Formula  Symmetry  System  Method  Remark  Result
Ti3Sn2S5Se5  P3m1  at 8 GPa  HSE12  doubtful  calculated Eg^dir 0.567 eV
Li2SrSiO4  I-42m  -  G0W0+BSE  -  Eb (lowest direct exciton) 0.920 eV; lowest dipole-allowed exciton energy 7.308 eV; n(589 nm) with excitonic effects 1.774